Computed values

| compound | symmetry | system | theory | remark | top optical phonon [cm⁻¹] |
|---|---|---|---|---|---|
| Sc₂InGaN₄ | #6 | using the Sc₂InAlN₄ cell parameters | SOGGA | without LO-TO splitting | 664 |
| Pb₂CaAsBr₂Cl | #123 | using the Pb₂CaSbBr₂Cl cell parameters | HSE06 | without LO-TO splitting | 125 |
| SrGeNb₂O₈ | #12 | -1% (001) biaxial strain | PBEsol | without LO-TO splitting | 899 |
| InGaSe₂Te | #8 | -0.75% (001) biaxial strain | PET-OMat-S+D3(BJ) (machine-learned potential) | without LO-TO splitting | 289 |
| Mg₅ZnS₂Te₄ | #156 | +2.4% (0001) biaxial strain | HSE06 | without LO-TO splitting | 369 |
| Pb₃Hg₂Se₅ | #160 | - | r²SCAN | without LO-TO splitting | 174 |
| KRb₂InF₄ | #6 | - | PBEsol | without LO-TO splitting | 280 |
| KRhTe₂ | #166 | - | BEEF-vdW | without LO-TO splitting | 183 |
| CoMn₈ | #139 | using the CoNi₈ cell parameters | PET-OMat-S (machine-learned potential) | without LO-TO splitting | 264 |
| SnGe2SiSe8 | P-4 | - | r²SCAN | without LO-TO splitting | 433 |
| CdZnGe₂Bi₄ | #82 | - | optB88-vdW | without LO-TO splitting | 172 |
| MgBe₂SeS₂ | #9 | -1.2% uniaxial strain parallel to [001] | PBEsol | without LO-TO splitting | 564 |